Simulation summary

Within r2SCAN+rVV10//rev-vdW-DF2, cyclo[C(CH2CH3)(O)CHCHCHCH]* + O* → cyclo[C(CH2CH3)(O)CCHCHCH]* + OH* on Ru(10-15) (remark: the same calculation in rev-vdW-DF2 missed its lab check) is found to have an activation barrier from the separately adsorbed reactants of 1.59 eV.

Within RPBE//rev-vdW-DF2, the reaction of adsorbed Al(CH3)2 with adsorbed MoCl4 to form adsorbed Al(CH3)2Cl and MoCl3 on Mo(110) (remark: close to its periodic image, so may depend on the cell's size; only an estimate, as no saddle converged; the top lies below the separated reactants or products) is found to have an activation barrier from the separately adsorbed reactants of 0.52 eV.